Sc₃RhO (I4/mcm)
functional: r²SCAN
d(log moment)/d(log volume): 0.30
K: 127 GPa